With ωB97M-V/C-PCM//B3LYP-D4, we obtain for SiH(SiH3)2-H + HF (Si-H cleavage in water, Si cluster model) (extra explicit waters: 6, etchant: 1 M, mechanism: associative) (remark: this method missed its lab check; the change with temperature is unreliable) a log10 of the Eyring rate constant per bond (s⁻¹) at 80 °C and 1 M etchant of -2.2. With PBE0-D3(BJ)/SMD//B3LYP-D4, we obtain for the aqueous cleavage of the Si-P bond of SiH2(OH)-PH2 (a cluster model of phosphorus-doped silicon) by OH⁻ with N(CH3)4⁺ (microsolvated by 3 additional H2O, c(preassociated etchant) = 1 mol/L, associative path) (remark: this method missed its lab check; the change with temperature is unreliable) a log10 of the Eyring rate constant per bond (s⁻¹) at 80 °C and 1 M preassociated etchant of 4.1. With r2SCAN-D4/SMD//B3LYP-D4, we obtain for the aqueous cleavage of the Ti-N bond of Ti(OH)3-NHTi(OH)3 (a cluster model of the oxidised surface of a nitride of Ti) by two HF (3 further explicit waters, etchant at 1 mol/L, its parts already together, a path on which the metal first binds the new group) (remark: this method missed its lab check; the change with temperature is unreliable; the metal has fewer neighbors than in many solids, so may react far more easily than its film; the metal may hold too few waters; ωB97M-V's barriers on metals are below measured ones; forms with a further bridge, which can be much lower, were left out) a log10 of the Eyring rate constant per bond (s⁻¹) at 80 °C and 1 M preassociated etchant of 8.2. With r2SCAN-D4/SMD//B3LYP-D4, we obtain for the Ge-O bond-breaking step in wet etching of GeO2 (modeled by the Ge(OH)3-OGe(OH)3 cluster) by liquid water (extra explicit H2O: 4, medium: pure water, mechanism: associative) (remark: this method missed its lab check; the change with temperature is unreliable) a log10 of the Eyring rate constant per bond (s⁻¹) in pure water at 80 °C of 6.1 and a log10 of the Eyring rate constant per bond (s⁻¹) in pure water at 160 °C of 5.0. Calculations on Si–P rupture in Si(OH)3–PH2 by HF2⁻ in aqueous medium (cluster model, Si:P) (extra explicit waters: 3, etchant: 1 M, mechanism: associative) with DLPNO-CCSD(T)/CBS//B3LYP-D4 plus ωB97M-V/SMD solvation (remark: this method missed its lab check; the change with temperature is unreliable) yield a log10 of the Eyring rate constant per bond (s⁻¹) at 80 °C and 1 M etchant of 4.3. With PBE0-D3(BJ)/SMD//B3LYP-D4, we obtain for the aqueous oxidation of the Si-Si bond of Si(OH)-Si at a corner of a ten-atom cage cut from silicon and capped with H, as on a (111) face (a cluster model of silicon) by H2O2 with HF (3 further explicit waters, etchant at 1 mol/L, its parts already together, multistep oxidation) (remark: this method missed its lab check; the change with temperature is unreliable) a log10 of the Eyring rate constant per bond (s⁻¹) at 80 °C and 1 M preassociated etchant of -2.9. Calculations on the aqueous cleavage of the Si-Br bond of Si(SiH3)3-Br (a cluster model of silicon after a halogen's etch) by F⁻ (2 further explicit waters, etchant at 1 mol/L, associative path) with PBE0-D3(BJ)/SMD//B3LYP-D4 (remark: this method missed its lab check; the change with temperature is unreliable; rough, as its top isn't a saddle) yield a log10 of the Eyring rate constant per bond (s⁻¹) at 80 °C and 1 M etchant of 6.8. Calculations on Si-H oxidation in Si(SiH3)F2-H by H2O2 with HCl in water (Si cluster model) (stepwise oxidation mechanism, with 3 additional explicit waters, etchant as a preformed complex at 1 M) with DLPNO-CCSD(T)/CBS//B3LYP-D4 plus ωB97M-V/SMD solvation (remark: this method missed its lab check; the change with temperature is unreliable) yield a log10 of the Eyring rate constant per bond (s⁻¹) at 80 °C and 1 M preassociated etchant of -3.5. With PBE0-D3(BJ)/SMD//B3LYP-D4, we obtain for the aqueous cleavage of the Sc-O bond of ScCl2(H2O)-OSc(OH)2(H2O) (a cluster model of Sc2O3) by H2O2 (keeping its O-O bond) (3 further explicit waters, etchant at 1 mol/L, a path on which the metal first binds the new group) (remark: this method missed its lab check; the change with temperature is unreliable; the metal has fewer neighbors than in many solids, so may react far more easily than its film; the metal may hold too few waters; ωB97M-V's barriers on metals are below measured ones; forms with a further bridge, which can be much lower, were left out) a log10 of the Eyring rate constant per bond (s⁻¹) at 80 °C and 1 M etchant of 5.7. Calculations on the cleavage of the Ge–Si bond by HF in water for the GeH2(SiH3)-SiH3 cluster model of SiGe (no added explicit waters, c(etchant) = 1 mol dm⁻³, adduct-free direct pathway) with r2SCAN-D4/SMD//B3LYP-D4 (remark: this method missed its lab check; the change with temperature is unreliable; ωB97M-V's barriers for Ge and SiGe are far above those from measured etch rates) yield a log10 of the Eyring rate constant per bond (s⁻¹) at 80 °C and 1 M etchant of -15.4. Calculations on the aqueous reaction SiF3-N(SiH3)2 + HF2⁻ (Si–N scission, SiN_x cluster model) (extra explicit waters: 2, etchant: 1 M, mechanism: associative) with LC-ωPBE-D3(BJ)/SMD//B3LYP-D4 (remark: this method missed its lab check; the change with temperature is unreliable; ωB97M-V's Si-N barriers are far below those from measured etch rates) yield a log10 of the Eyring rate constant per bond (s⁻¹) at 80 °C and 1 M etchant of 6.9. With ωB97M-V/C-PCM//B3LYP-D4, we obtain for the aqueous cleavage of the Si-N bond of Si(SiH3)(NH2)2-NHSiH3 (a cluster model of silicon-rich nitride) by HF with H3O⁺ (microsolvated by 3 additional H2O, c(preassociated etchant) = 1 mol/L, associative path) (remark: this method missed its lab check; the change with temperature is unreliable; probably overstates the barrier, as another protonated group would leave first; ωB97M-V's Si-N barriers are far below those from measured etch rates) a log10 of the Eyring rate constant per bond (s⁻¹) at 80 °C and 1 M preassociated etchant of 5.3. Calculations on Si–O bond cleavage in the hafnium silicate cluster model SiF3–OHf(OH)3 by F⁻ in aqueous solution (extra explicit waters: 3, etchant: 1 M, mechanism: associative) with r2SCAN-D4/SMD//B3LYP-D4 (remark: this method missed its lab check; the change with temperature is unreliable; the metal has fewer neighbors than in many solids, so may react far more easily than its film; the metal may hold too few waters; forms with a further bridge, which can be much lower, were left out) yield a log10 of the Eyring rate constant per bond (s⁻¹) at 80 °C and 1 M etchant of 7.1. With PBE0-D3(BJ)/SMD//B3LYP-D4, we obtain for the SiH(SiH3)F-SiH3 + HO2⁻ reaction in water (Si–Si bond oxidation, silicon cluster model) (reactants plus 3 explicit H2O, etchant conc. 1 M, multistep oxidative route) (remark: this method missed its lab check; the change with temperature is unreliable; another of the molecules may react from a side branch more easily) a log10 of the Eyring rate constant per bond (s⁻¹) at 80 °C and 1 M etchant of 7.8. Calculations on acid hydrolysis of the Si–N bond in the silicon nitride cluster model Si(NH2)3-NH2 by H3O⁺ in aqueous solution (extra explicit waters: 6, etchant: 1 M, mechanism: associative) with LC-ωPBE-D3(BJ)/SMD//B3LYP-D4 (remark: this method missed its lab check; the change with temperature is unreliable; ωB97M-V's Si-N barriers are far below those from measured etch rates) yield a log10 of the Eyring rate constant per bond (s⁻¹) at 80 °C and 1 M etchant of 6.7 and a log10 of the Eyring rate constant per bond (s⁻¹) at 160 °C and 1 M etchant of 8.2. With ωB97M-V/C-PCM//B3LYP-D4, we obtain for the aqueous cleavage of the Si-C bond of SiF3-C≡CH (a cluster model of a low-k film, as made or after a plasma) by acid hydrolysis with H3O⁺ (3 further explicit waters, etchant at 1 mol/L, associative path) (remark: this method missed its lab check; the change with temperature is unreliable; probably too high, as the hydronium must stay beside the bond) a log10 of the Eyring rate constant per bond (s⁻¹) at 80 °C and 1 M etchant of -9.9 and a log10 of the Eyring rate constant per bond (s⁻¹) at 160 °C and 1 M etchant of -7.6. Calculations on aqueous-phase HCl attack cleaving the Ti–N linkage of the Ti(OH)3-NHTi(OH)3 cluster representing an oxidized titanium nitride surface (via initial addition of the incoming ligand to the metal, 1 M etchant as a preformed complex, 3 added explicit waters) with LC-ωPBE-D3(BJ)/SMD//B3LYP-D4 (remark: this method missed its lab check; the change with temperature is unreliable; rough, as its top isn't a saddle; the metal has fewer neighbors than in many solids, so may react far more easily than its film; the metal may hold too few waters; ωB97M-V's barriers on metals are below measured ones; forms with a further bridge, which can be much lower, were left out) yield a log10 of the Eyring rate constant per bond (s⁻¹) at 80 °C and 1 M preassociated etchant of 8.9. With r2SCAN-D4/SMD//B3LYP-D4, we obtain for Si–O bond scission in aqueous SiH2(GeH3)-OH, a molecular model of SiGe, by H2O with the aid of H3PO4 (extra explicit waters: 3, etchant: 1 M, mechanism: associative) (remark: this method missed its lab check; the change with temperature is unreliable) a log10 of the Eyring rate constant per bond (s⁻¹) at 80 °C and 1 M etchant of 2.5 and a log10 of the Eyring rate constant per bond (s⁻¹) at 160 °C and 1 M etchant of 2.8. Calculations on the aqueous-phase F⁻ attack that cleaves the Si–N bond of the SiN_x model cluster Si(OH)3-NHSiH3 (extra explicit waters: 2, etchant: 1 M, mechanism: associative) with LC-ωPBE-D3(BJ)/SMD//B3LYP-D4 (remark: this method missed its lab check; the change with temperature is unreliable; ωB97M-V's Si-N barriers are far below those from measured etch rates) yield a log10 of the Eyring rate constant per bond (s⁻¹) at 80 °C and 1 M etchant of 3.1. With ωB97M-V/C-PCM//B3LYP-D4, we obtain for the aqueous cleavage of the Si-O bond of the silicon oxynitride cluster model Si(NH2)2(OH)-OSiH3 by F⁻ with NH4⁺ (microsolvated by 3 additional H2O, c(preassociated etchant) = 1 mol/L, associative path) (remark: this method missed its lab check; the change with temperature is unreliable; probably overstates the barrier, as another protonated group would leave first) a log10 of the Eyring rate constant per bond (s⁻¹) at 80 °C and 1 M preassociated etchant of 1.7. Calculations on the aqueous cleavage of the Si-Ge bond of SiH(GeH3)(OH)-GeH3 (a cluster model of SiGe) by F⁻ with NH4⁺ (3 further explicit waters, etchant at 1 mol/L, its parts already together, associative path) with LC-ωPBE-D3(BJ)/SMD//B3LYP-D4 (remark: this method missed its lab check; the change with temperature is unreliable; ωB97M-V's barriers for Ge and SiGe are far above those from measured etch rates) yield a log10 of the Eyring rate constant per bond (s⁻¹) at 80 °C and 1 M preassociated etchant of 1.5. With DLPNO-CCSD(T)/CBS//B3LYP-D4 plus ωB97M-V/SMD solvation, we obtain for the rupture of the Si–O bond of the HSQ model compound SiH2(OSiH3)–OSiH3 by the F⁻ anion in aqueous media (extra explicit waters: 3, etchant: 1 M, mechanism: associative) (remark: this method missed its lab check; the change with temperature is unreliable; rough, as its top isn't a saddle) a log10 of the Eyring rate constant per bond (s⁻¹) at 80 °C and 1 M etchant of 0.7. Calculations on the aqueous cleavage of the P-O bond of PO(OH)2-OPO(OH)2 (a cluster model of phosphosilicate glass) by F⁻ (extra explicit waters: 3, etchant: 1 M, mechanism: associative) with PBE0-D3(BJ)/SMD//B3LYP-D4 (remark: this method missed its lab check) yield a log10 of the Eyring rate constant per bond (s⁻¹) at 25 °C and 1 M etchant of -4.4. Calculations on Ge-Si bond oxidation in an aqueous medium with H2O2 as the oxidizing agent (SiGe represented by a Ge(SiH3)(OH)2-SiH3 cluster) (additional explicit waters: none, etchant: 1 mol/L, oxidation mechanism: stepwise) with LC-ωPBE-D3(BJ)/SMD//B3LYP-D4 (remark: this method missed its lab check; the change with temperature is unreliable; ωB97M-V's barriers for Ge and SiGe are far above those from measured etch rates) yield a log10 of the Eyring rate constant per bond (s⁻¹) at 80 °C and 1 M etchant of -7.3. With LC-ωPBE-D3(BJ)/SMD//B3LYP-D4, we obtain for water-induced Si–Si bond scission in the Si(OH)3-SiH2F cluster model of silicon in aqueous solution (extra explicit H2O: 3, medium: pure water, mechanism: associative) (remark: this method missed its lab check; the change with temperature is unreliable) a log10 of the Eyring rate constant per bond (s⁻¹) in pure water at 80 °C of -5.4 and a log10 of the Eyring rate constant per bond (s⁻¹) in pure water at 160 °C of -3.8. With ωB97M-V/C-PCM//B3LYP-D4, we obtain for the cleavage of the Ti–O bond by H3PO4 in water for the Ti(OH)3-OTi(OH)3 cluster model of TiO2 (microsolvated by 2 extra waters, 1 mol/L etchant, metal binds the entering ligand first) (remark: this method missed its lab check; the change with temperature is unreliable; B3LYP-D4 and ωB97M-V disagree, so the saddle may be misplaced; the metal has fewer neighbors than in many solids, so may react far more easily than its film; the metal may hold too few waters; ωB97M-V's barriers on metals are below measured ones; forms with a further bridge, which can be much lower, were left out) a log10 of the Eyring rate constant per bond (s⁻¹) at 80 °C and 1 M etchant of 5.4 and a log10 of the Eyring rate constant per bond (s⁻¹) at 160 °C and 1 M etchant of 6.9. With PBE0-D3(BJ)/SMD//B3LYP-D4, we obtain for the aqueous cleavage of the Si-Ge bond of SiH3-GeH3 (a cluster model of SiGe) by HF with H3O⁺ (3 further explicit waters, etchant at 1 mol/L, its parts already together, direct path with no adduct) (remark: this method missed its lab check; the change with temperature is unreliable; ωB97M-V's barriers for Ge and SiGe are far above those from measured etch rates) a log10 of the Eyring rate constant per bond (s⁻¹) at 80 °C and 1 M preassociated etchant of -6.4. With LC-ωPBE-D3(BJ)/SMD//B3LYP-D4, we obtain for the Sn-O bond-breaking step in the wet etch of SnF3-OSi(OH)3 (cluster model of Sn silicate) by aqueous H2O2 (O-O bond retained) (microsolvated by 3 extra waters, 1 mol/L etchant, metal binds the entering ligand first) (remark: this method missed its lab check; the change with temperature is unreliable; the metal has fewer neighbors than in many solids, so may react far more easily than its film; the metal may hold too few waters; ωB97M-V's barriers on metals are below measured ones; forms with a further bridge, which can be much lower, were left out) a log10 of the Eyring rate constant per bond (s⁻¹) at 80 °C and 1 M etchant of 2.5. With PBE0-D3(BJ)/SMD//B3LYP-D4, we obtain for the Si–Cl bond-breaking reaction in water between HF and the Si(SiH3)3–Cl cluster model of halogen-etched Si (no added explicit waters, c(etchant) = 1 mol dm⁻³, adduct-free direct pathway) (remark: this method missed its lab check; the change with temperature is unreliable) a log10 of the Eyring rate constant per bond (s⁻¹) at 80 °C and 1 M etchant of -11.1. With ωB97M-V/C-PCM//B3LYP-D4, we obtain for Si–Ge bond scission in aqueous SiH(GeH3)(OH)-GeH3, a molecular model of SiGe, by H2O with the aid of H3PO4 (adduct-free direct pathway, 1 M etchant, 3 added explicit waters) (remark: this method missed its lab check; the change with temperature is unreliable; ωB97M-V's barriers for Ge and SiGe are far above those from measured etch rates) a log10 of the Eyring rate constant per bond (s⁻¹) at 80 °C and 1 M etchant of -3.9 and a log10 of the Eyring rate constant per bond (s⁻¹) at 160 °C and 1 M etchant of -2.8. Calculations on the aqueous cleavage of the Si-H bond of Si-H on the dimer of a nine-atom cage cut from Si(100) and capped with H (a cluster model of silicon) by HF2⁻ with NH4⁺ (microsolvated by 3 additional H2O, c(preassociated etchant) = 1 mol/L, associative path) with LC-ωPBE-D3(BJ)/SMD//B3LYP-D4 (remark: this method missed its lab check; the change with temperature is unreliable) yield a log10 of the Eyring rate constant per bond (s⁻¹) at 80 °C and 1 M preassociated etchant of -7.2. Calculations on the aqueous oxidation of the Si-H bond of SiH2(CH3)-H (a cluster model of hydrogen-rich SiC or SiCO) by peracetic acid (reactants plus 3 explicit H2O, etchant conc. 1 M, multistep oxidative route) with PBE0-D3(BJ)/SMD//B3LYP-D4 (remark: this method missed its lab check; the change with temperature is unreliable) yield a log10 of the Eyring rate constant per bond (s⁻¹) at 80 °C and 1 M etchant of -7.1.